V2C (Fd-3m), on the lattice of Ti2C
functional: PET-OMat-S (machine-learned potential)
C<sub>11</sub>: 49.15 GPa
C<sub>12</sub>: 53.37 GPa
C<sub>44</sub>: 61.25 GPa

rhombohedral Fe<sub>4</sub>PtNi<sub>2</sub> (R-3m, No. 166)
functional: PET-OMat-S (machine-learned potential)
C<sub>11</sub>: 246.7 GPa
C<sub>12</sub>: 144.1 GPa
C<sub>13</sub>: 79.73 GPa
C<sub>33</sub>: 312.0 GPa
C<sub>44</sub>: 25.73 GPa

LaAlSe3 (P63/mmc)
functional: SevenNet-l3i5 (machine-learned potential)
C<sub>11</sub>: 55.41 GPa
C<sub>12</sub>: 56.42 GPa
C<sub>13</sub>: 53.76 GPa
C<sub>33</sub>: 72.29 GPa
C<sub>44</sub>: 33.48 GPa

hexagonal BeSiN<sub>2</sub> (P-6m2, No. 187)
functional: PET-OMat-S (machine-learned potential)
C<sub>11</sub>: -288.3 GPa
C<sub>12</sub>: 1080 GPa
C<sub>13</sub>: -29.08 GPa
C<sub>33</sub>: 184.9 GPa
C<sub>44</sub>: -2.88 GPa

cubic Ba<sub>2</sub>LaSbS<sub>6</sub> (Fm-3m, No. 225)
functional: PET-OMAD-S (machine-learned potential)
C<sub>11</sub>: 116.1 GPa
C<sub>12</sub>: 27.56 GPa
C<sub>44</sub>: -77.55 GPa

P2TaNbO8 (I-4m2)
functional: MACE-MPA-0 (machine-learned potential)
C<sub>11</sub>: 240.6 GPa
C<sub>12</sub>: 60.03 GPa
C<sub>13</sub>: 127.2 GPa
C<sub>33</sub>: 304.0 GPa
C<sub>44</sub>: 26.44 GPa

B1-MoN
functional: PET-MAD-S 1.6 (machine-learned potential)
remark: doubtful: the cell is unstable against strain in DFT
C<sub>11</sub>: 516.9 GPa
C<sub>12</sub>: 154.9 GPa
C<sub>44</sub>: -52.50 GPa

trigonal MoRe (P3m1, No. 156)
functional: PET-OMAD-S (machine-learned potential)
C<sub>11</sub>: 325.0 GPa
C<sub>12</sub>: 328.8 GPa
C<sub>13</sub>: 226.2 GPa
C<sub>33</sub>: 383.7 GPa
C<sub>44</sub>: -86.34 GPa

Nb3Ga (Pm-3m), on the lattice of Nb3Si
functional: PET-OMAD-S (machine-learned potential)
C<sub>11</sub>: 134.7 GPa
C<sub>12</sub>: 179.7 GPa
C<sub>44</sub>: 90.68 GPa

trigonal TaSiC<sub>2</sub> (P3m1, No. 156)
functional: MACE-MPA-0 (machine-learned potential)
C<sub>11</sub>: 273.5 GPa
C<sub>12</sub>: 130.0 GPa
C<sub>13</sub>: 128.7 GPa
C<sub>33</sub>: 309.3 GPa
C<sub>44</sub>: 2.91 GPa

tetragonal TaWAl<sub>6</sub> (P4/mmm, No. 123)
functional: EAM (force field)
C<sub>11</sub>: 115.9 GPa
C<sub>12</sub>: 124.6 GPa
C<sub>13</sub>: 94.68 GPa
C<sub>33</sub>: 103.9 GPa
C<sub>44</sub>: 34.10 GPa

cubic Mn (Im-3m, No. 229)
functional: SevenNet-l3i5 (machine-learned potential)
remark: not the ground state
C<sub>11</sub>: 209.2 GPa
C<sub>12</sub>: 231.4 GPa
C<sub>44</sub>: 169.2 GPa

cubic Cu<sub>2</sub>O (Pn-3m, No. 224)
functional: LDA+U
C<sub>11</sub>: 130.6 GPa
C<sub>12</sub>: 124.7 GPa
C<sub>44</sub>: -1.72 GPa
experiment: C11 121 GPa, C12 100.3 GPa (pulse-echo), C44 12.1 GPa (pulse-echo)

cubic MoMg (Pm-3m, No. 221)
functional: DFT-PBEsol
remark: doubtful: the cell is unstable against strain in DFT
C<sub>11</sub>: -26.26 GPa
C<sub>12</sub>: 192.2 GPa
C<sub>44</sub>: 83.09 GPa

Hg2NBr (R3m)
functional: PET-OMat-S+D3(BJ) (machine-learned potential)
C<sub>11</sub>: 60.11 GPa
C<sub>12</sub>: 52.81 GPa
C<sub>13</sub>: 13.50 GPa
C<sub>33</sub>: 56.87 GPa
C<sub>44</sub>: -1.47 GPa

BaSn2P2 (I4/mmm)
functional: PET-MAD-S 1.6 (machine-learned potential)
C<sub>11</sub>: 70.34 GPa
C<sub>12</sub>: 31.13 GPa
C<sub>13</sub>: 16.94 GPa
C<sub>33</sub>: 68.09 GPa
C<sub>44</sub>: -1.03 GPa